Simulation summary

crystal & space group & system & method & remark & result \\
\hline
tungsten at the coincidence-lattice interface of molybdenum (110) with the oxygen-terminated (0001) face of α-quartz SiO2 & - & solute coverage 1 atom per 1.19 nm², 17:6 coincidence cell, 4.7° rotation, SiO2 strained -0.9% and -4.3% & r2SCAN & not checked against measurements; an idealized interface, with no sites tried inside the SiO2; the partner has distorted & ΔE_seg for the most stable segregation site, bulk Mo substitutional reference (negative = attractive) -0.02 eV \\
cubic AlRu & Pm-3m & vacancy-mediated Sn diffusion, replacing ruthenium, with a ruthenium-site vacancy as its partner & optB86b-vdW on r²SCAN geometries & the same calculation in r2SCAN missed its lab check; may not be converged with the cell's size; an upper bound & activation energy of diffusion at a fixed vacancy concentration 2.14 eV \\
c-In2O3 & - & S_{O} defect, charge +3, spin 1/2, about C1 symmetry, nucleus: In with 5 O at 2.07 to 2.20 Å and 1 S at 2.61 Å, 2.61 Å from the atom with the most spin & r²SCAN on HSE06 geometries & this charge is never the stable one; the isotropic part lacks core polarization & ¹¹⁵In isotropic hyperfine constant -69.9 MHz; ¹¹⁵In anisotropic HF coupling A_aniso (A∥ = A_iso + 2A_aniso) -1.15 MHz \\
(10-14) surface of NiCl2 & - & reaction Ni(CO)* + CO(g) → Ni(CO)2* at a top Ni atom (originally bonded to 5 Cl), 1.44 nm² surface cell & r²SCAN+rVV10 & not checked against measurements & reaction energy of the ligand's uptake 0.12 eV \\
(10-10)-oriented AlN functionalized with a single NH2 at every surface Al site and a single H at every surface N site & - & reaction N-AlMe(OiPr)* + NH2 → N-AlMe(OCMe2)* + NH3 (hydrogen abstraction by a radical; following N-H* + AlMe2(OiPr) → N-AlMe(OiPr)* + CH4; the grafted Al is bonded to one N and one NH2 of the surface), 0.93 nm² supercell & HSE06-D3(BJ)//r²SCAN+rVV10 & not checked against measurements; no saddle was found & overall activation energy (maximum energy increase from any state to any later state, including desorption) 0.26 eV \\
rhombohedral TiZrPb2O6 & R3m & Al_{Zr} defect & DD-RSH-CAM & - & shortest Al–O bond length, q = +2 1.73 angstrom; off-center displacement of Al (charge state +2) 0.72 angstrom; shortest Al–O bond length, q = -1 1.82 angstrom; off-center displacement of Al (charge state -1) 0.26 angstrom \\
pair of neutral Cr and Pt atoms in vacuum & - & state: lowest found, energy reference: free atoms & scalar-relativistic r²SCAN & not checked against measurements & energy relative to the separated atoms at R = 0.7 Å 717.1 eV; energy relative to the separated atoms at R = 0.8 Å 408.2 eV; energy relative to the separated atoms at R = 0.9 Å 240.1 eV \\
the reaction Al(dmap)Cl2* → Al(dmap)Cl* + Cl* on Al/Ni-terminated NiAl(110) & - & dmap: 1-dimethylamino-2-propoxide & RPBE//rev-vdW-DF2 & an adsorbate has partly split; the saddle has no imaginary mode on a rigid slab; the top lies below the separated reactants or products & transition-state energy relative to the adsorbed reactant 0.02 eV \\
amorphous InGaZnO4 cooled from the melt at 270 K/ps & - & O atom (neighbours Ga at 2.06 Å (which has 5 O), Zn at 2.12 Å (4 O), In at 2.22 Å (5 O), In at 2.41 Å (4 O), In at 2.55 Å (5 O); 5.05 Å from the defect) at an O vacancy holding one H (charge 0; as H on metal; the missing O was bonded to 1 In, 1 Ga and 1 Zn; nearest metals Zn at 1.4 Å, Ga at 2.0 Å, In at 3.0 Å, In at 3.2 Å and Ga at 3.3 Å) & LAK on r²SCAN geometries & a learned potential made the glass; it may ionize in a larger cell; this form is never the stable one in HSE06 & spin-up minus spin-down s-electron count in the atomic PAW sphere 0.010 electrons; n_p↑ − n_p↓ within the atomic PAW sphere 0.083 electrons \\
Si/Ti-terminated Ti5Si3(0001) with adsorbed CHNH2 & - & - & r²SCAN+rVV10//rev-vdW-DF2 & the same calculation in rev-vdW-DF2 missed its lab check; run without spin, with rev-vdW-DF2's change with spin added; the program warned about an electronic state & ΔE_f (vs. CH4(g), NH3(g), H2(g)) -0.14 eV \\
dissociation of CHF2CH2 into C2H3F and F in the gas phase & - & parent molecule: 2,2-difluoroethyl radical & CCSD(T)//ωB97X-D3(BJ) & not checked against measurements & energy required to break the bond at T = 0 K 2.23 eV \\
the gas-phase oxidative addition Ru(PhEt) + H2 → RuH2(PhEt) & - & PhEt: ethylbenzene & ωB97X-D3(BJ) (ωB97X-V for some structures) & - & 298 K reaction entropy at 1 bar -124.3 J/(mol K); ZPE contribution to the enthalpy of reaction 18.7 kJ mol⁻¹ \\
organosilicate glass (SiCOH) with CH2 as a quarter of its bridges (modelled as Si32C16O48H32) & - & one HF molecule, at one cell's lowest site, centred 2.03 Å from the nearest atom of the undisturbed glass, closest contact H to O 1.55 Å & PBE0-D3(BJ) on r²SCAN+rVV10 geometries & not checked against measurements; the glass is a bond-switching model & E_sol (vs. free gas, < 0 if bound) -0.51 eV \\
MoSi2(10-11) surface reaction CH2OH* → HCHO* + H* (hexagonal crystal structure, Si-terminated slab) & - & - & harmonic transition-state theory on RPBE//rev-vdW-DF2 & the surface itself rearranges & log10 k_f(200 °C) in s⁻¹ 8.2; log10 k_f(300 °C) in s⁻¹ 9.0; log10 k_f(400 °C) in s⁻¹ 9.7 \\
amorphous oxide with a metal composition of In:Ga:Zn = 1:1:2 & - & In atom (bonded to 5 O; 2.09 Å from the defect) at an O vacancy (charge +2; the missing O was bonded to 3 In and 1 Zn; nearest metals In at 2.1 Å, In at 2.2 Å, Zn at 2.4 Å, In at 2.8 Å and Zn at 3.5 Å) & r2SCAN & not checked against measurements; a learned potential made the glass; includes a lasting rearrangement of the glass; without the cell's charged background, about 0.2 eV higher per unit of positive charge; with the core hole its sign may differ & initial-state In 1s core-level binding energy shift relative to the In average in the defect-free film 0.41 eV; initial-state In 1s core-level binding energy shift relative to the same atom in the defect-free structure 0.20 eV \\
Zn-doped anatase TiO2 with 1 Zn substituting for Ti and 1 oxygen vacancy per 12 formula units & - & lowest-energy configuration found, relaxed to zero stress, space group Cm & PBEsol & not checked against measurements & lowest zone-center optical phonon frequency of the 35-atom cell without LO-TO splitting 64 cm^-1; maximum optical phonon frequency at Γ (35-atom cell, LO–TO splitting neglected) 919 cm^-1 \\
wurtzite GaN & P63mc & interstitial W, net spin 0 μB at charge +4 and 1 μB at charge +3, in a metastable form at charge +3 & r2SCAN & the carrier changes its orbital on the way; from an extrapolated curve; such barriers missed their lab check, and real ones can be far lower & height of the crossing point above the initial-state minimum in the configuration coordinate diagram, electron capture at q = +4 0.16 eV \\
N(CH3)2* + HCOOH* → HN(CH3)2* + HCOO* on Mo(110) & - & - & optB88-vdW//rev-vdW-DF2 & not checked against measurements & reaction energy relative to isolated adsorbed species, without coadsorbate interactions -0.40 eV \\
amorphous HfO2 with 6.7 OH per nm² & - & reaction O-H* + Hf(NMe2)4 → O-Hf(NMe2)3* + HNMe2 (Hf(NMe2)4 = tetrakis(dimethylamido)hafnium) at a full inhibitor layer of ethanol (bound by EtOH + OH* → C2H5O* + H2O; 5.9 per nm²), 1.19 nm² cell, gas at 10 Pa & transition-state theory on ωB97M-V//r²SCAN+rVV10 & not checked against measurements; a lower path may exist; from a constrained structure, not a true saddle; one patch of a glass that a learned potential made; with estimated vibrations & lg(k/s⁻¹) for the reaction starting from the adsorbed state, 250 °C -27.9 \\
aqueous cleavage of the Si-H bond of Si-H at a corner of a ten-atom cage cut from silicon and capped with H, as on a (111) face (a cluster model of silicon) by HF & - & direct reaction in 1 M etchant without forming an adduct, 3 extra explicit solvent waters & LC-ωPBE-D3(BJ)/SMD//B3LYP-D4 & this method missed its lab check & largest free energy barrier at 25 °C measured from the reactants or any preceding minimum 136.5 kJ mol⁻¹; log10(k_Eyring/s⁻¹) per bond at 25 °C with 1 mol/L etchant -11.1 \\
alpha-quartz SiO2 & - & C_{O}–Mg_{Si} pair, charge -1, spin 1/2, about C1 symmetry, nucleus: Mg with 3 O at 1.85 to 2.41 Å and 1 C at 2.06 Å, part of the defect, 2.06 Å from the atom with the most spin & DD-PBE0 on HSE06 geometries & - & ²⁵Mg quadrupolar coupling constant C_Q 25.1 MHz; Voronoi spin population of the atom 0.003 electrons \\
perovskite BaTiO3 with 1 N and 1 F both substituting for O per 8 formula units & - & most favorable arrangement found, cell and ions relaxed, space group Cm (No. 8), referred to pseudo-cubic axes a ≤ b ≤ c & LDA & not checked against measurements & lattice parameter a 3.926 angstrom; lattice parameter b 3.926 angstrom; c lattice parameter 4.018 angstrom; unit-cell volume per formula unit (V/Z) 61.92 Å³; average cation–anion–cation bond angle between linked octahedra 175.0 degrees \\
Ti(CH3)Cl3 on Si-terminated C54-TiSi2(111) & - & - & detailed balance with unit sticking on r²SCAN+rVV10//rev-vdW-DF2 & the same calculation in rev-vdW-DF2 missed its lab check on binding energies; some starts fell apart, so it may be short-lived & base-10 logarithm of the desorption rate constant in s⁻¹ at 200 °C 7.3; base-10 logarithm of the desorption rate constant in s⁻¹ at 300 °C 9.1; base-10 logarithm of the desorption rate constant in s⁻¹ at 400 °C 10.3 \\
isolated Cu atom on unsupported graphene with a 21.8° tilt GB made up of five- and seven-membered rings & - & - & r²SCAN+rVV10 & this method missed its lab check & E_ads at the most favorable site, referenced to the isolated atom, positive for binding 0.84 eV; transition-state energy for penetration relative to the free atom 4.21 eV; formation energy at the most stable site, referenced to bulk Cu 3.30 eV; transition-state energy for passing through the sheet, relative to bulk Cu 8.34 eV; energy of the most strongly bound site measured from the adatom state on the pristine sheet -0.21 eV; energy relative to an adatom on the pristine sheet at the transition state for passing through 4.83 eV \\